[MS2] TiPdGe (space group P-62m), ε_[11-20] = +1%, uniaxial: mean density of states in a window of roughly ±0.2 eV centred on EF = 0.454 states/eV per atom, strain energy Es = 0.656 meV per atom, tension-positive uniaxial stress = 1.635 GPa
[HSEsol] Nb4N5 (space group I4/m), +0.8% biaxial strain parallel to (001): mean density of states in a window of roughly ±0.2 eV centred on EF = 0.159 states/eV per atom, strain energy Es = 2.859 meV per atom, mean biaxial stress (tension positive) = 5.136 GPa
[DFT-r2SCAN] W2Pt (space group I4/mcm): mean density of states in a window of roughly ±0.2 eV centred on EF = 0.575 states/eV per atom
[DFT-HSE06] ZrZnGa2 (space group P4/mmm): mean density of states in a window of roughly ±0.2 eV centred on EF = 0.223 states/eV per atom, average Fermi velocity = 9.574 10⁵ m/s, modulus of rigidity (Hill average) = 73.21 GPa, isotropic Young's modulus in the Voigt–Reuss–Hill (VRH) scheme = 179.3 GPa, elastic stiffness constant C11 = 203.3 GPa, elastic stiffness constant C12 = 56.78 GPa
[DFT-PBEsol] InB4N3As2 (space group R3m): mean density of states in a window of roughly ±0.2 eV centred on EF = 0.101 states/eV per atom
[DFT (LDA)] NiCuAl (space group Imm2): mean density of states in a window of roughly ±0.2 eV centred on EF = 0.446 states/eV per atom, average Fermi velocity = 6.374 10⁵ m/s
[DFT-PBEsol] AgCuAl6 (space group Fm-3m) (remark: doubtful): mean density of states in a window of roughly ±0.2 eV centred on EF = 0.412 states/eV per atom
[HISS] Pt3Cd2Cu (space group P-3m1): mean density of states in a window of roughly ±0.2 eV centred on EF = 0.390 states/eV per atom
[DFT-r2SCAN] ZrTi3C2S2 (space group P3m1): mean density of states in a window of roughly ±0.2 eV centred on EF = 0.253 states/eV per atom
[rev-vdW-DF2] Ta2NiIrPt2Zn2 (space group C222), +1.6% biaxial strain parallel to (001): mean density of states in a window of roughly ±0.2 eV centred on EF = 0.626 states/eV per atom
[DFT-HSE06] BaLaPd2P2 (space group P-3m1): mean density of states in a window of roughly ±0.2 eV centred on EF = 0.210 states/eV per atom
[DFT (LDA)] SnCSi (space group Imm2), +2.4% biaxial strain parallel to (001): mean density of states in a window of roughly ±0.2 eV centred on EF = 0.159 states/eV per atom, strain energy Es = 10.58 meV per atom, mean biaxial stress (tension positive) = 4.131 GPa
[r2SCAN-L] Hf4Al (space group I4/m): mean density of states in a window of roughly ±0.2 eV centred on EF = 1.169 states/eV per atom
[DFT-HSE06] Sc2TiCu3 (space group Cmmm): mean density of states in a window of roughly ±0.2 eV centred on EF = 0.499 states/eV per atom, spin polarization near the Fermi level = -10.58 %, maximum local spin moment = 1.366 μB
[DFT-PBEsol] MoAl (space group Pmma): mean density of states in a window of roughly ±0.2 eV centred on EF = 0.578 states/eV per atom, average Fermi velocity = 5.045 10⁵ m/s
[LDA (VWN)] BaLa2Ag (space group P4mm): mean density of states in a window of roughly ±0.2 eV centred on EF = 1.343 states/eV per atom, average Fermi velocity = 2.569 10⁵ m/s
[DFT-PBEsol] Ca2Pd3Cu (space group R-3m): mean density of states in a window of roughly ±0.2 eV centred on EF = 0.412 states/eV per atom, modulus of rigidity (Hill average) = 42.67 GPa, isotropic Young's modulus in the Voigt–Reuss–Hill (VRH) scheme = 112.3 GPa, elastic stiffness constant C11 = 170.9 GPa, elastic stiffness constant C12 = 73.08 GPa, elastic stiffness constant C13 = 64.29 GPa
[DFT-PBEsol] La2Ag2Al (space group Immm): mean density of states in a window of roughly ±0.2 eV centred on EF = 1.035 states/eV per atom, modulus of rigidity (Hill average) = 16.08 GPa, isotropic Young's modulus in the Voigt–Reuss–Hill (VRH) scheme = 44.65 GPa, Poisson's ratio (Voigt–Reuss–Hill average) = 0.389, isotropic aggregate VP = 3.539 km/s, isotropic aggregate VS = 1.511 km/s
[rev-vdW-DF2] YLuHgO2 (space group I4mm), on the lattice of YLuAgO2: mean density of states in a window of roughly ±0.2 eV centred on EF = 0.233 states/eV per atom
[DFT-PBEsol] CaY2SnO (space group P4/mmm): mean density of states in a window of roughly ±0.2 eV centred on EF = 0.714 states/eV per atom, modulus of rigidity (Hill average) = 42.33 GPa, isotropic Young's modulus in the Voigt–Reuss–Hill (VRH) scheme = 108.1 GPa, elastic stiffness constant C11 = 141.0 GPa, elastic stiffness constant C12 = 66.91 GPa, elastic stiffness constant C13 = 47.36 GPa
[DFT-r2SCAN] La2Ni3Sn (space group P-6m2), in the unit cell of La2Ni3Ge: mean density of states in a window of roughly ±0.2 eV centred on EF = 0.729 states/eV per atom, Drude plasma energy ħω_p averaged over directions = 3.365 eV, in-plane Drude plasma frequency = 3.669 eV, ħω_p,c = 2.652 eV, direction-averaged ρλ = 17.28 10⁻¹⁶ Ω m², (ρλ)_ab = 14.37 10⁻¹⁶ Ω m²
[HISS] Y2AgGa (space group P4/mmm): mean density of states in a window of roughly ±0.2 eV centred on EF = 0.481 states/eV per atom, average Fermi velocity = 5.127 10⁵ m/s
[DFT-r2SCAN] β1-Cu3Al (space group Fm-3m): mean density of states in a window of roughly ±0.2 eV centred on EF = 0.255 states/eV per atom, average Fermi velocity = 12.29 10⁵ m/s
[DFT-PBEsol] VPd2Ni2 (space group C2/m): mean density of states in a window of roughly ±0.2 eV centred on EF = 1.230 states/eV per atom, modulus of rigidity (Hill average) = 78.26 GPa, isotropic Young's modulus in the Voigt–Reuss–Hill (VRH) scheme = 210.2 GPa, Poisson's ratio (Voigt–Reuss–Hill average) = 0.343, isotropic aggregate VP = 5.684 km/s, isotropic aggregate VS = 2.779 km/s
[DFT (LDA)] SnGe4C (space group I-4m2): mean density of states in a window of roughly ±0.2 eV centred on EF = 0.159 states/eV per atom
[DFT-PBEsol] Ba2CuO3 (space group Immm), -0.75% biaxial strain parallel to (001): mean density of states in a window of roughly ±0.2 eV centred on EF = 0.116 states/eV per atom, strain energy Es = 0.935 meV per atom, mean biaxial stress (tension positive) = -1.219 GPa
[PBEsol+SOC] ordered Zr0.5Ti0.5Au4 (space group P4/m) (remark: doubtful): mean density of states in a window of roughly ±0.2 eV centred on EF = 0.516 states/eV per atom
[DFT-PBEsol] TiN (space group P-6m2), on the lattice of MoN: mean density of states in a window of roughly ±0.2 eV centred on EF = 0.623 states/eV per atom, average Fermi velocity = 2.789 10⁵ m/s, spin polarization near the Fermi level = 34.18 %, maximum local spin moment = 0.454 μB
[HISS+SOC] Y2Rh2Sb (space group Immm): mean density of states in a window of roughly ±0.2 eV centred on EF = 0.265 states/eV per atom
[BEEF-vdW] TaNb3C2P2 (space group P3m1): mean density of states in a window of roughly ±0.2 eV centred on EF = 0.343 states/eV per atom
[optB86b-vdW] HfPt (space group P21/m): mean density of states in a window of roughly ±0.2 eV centred on EF = 0.464 states/eV per atom, average Fermi velocity = 4.148 10⁵ m/s
[DFT-r2SCAN] YRh2B2 (space group Fddd), in the unit cell of CaRh2B2: mean density of states in a window of roughly ±0.2 eV centred on EF = 0.392 states/eV per atom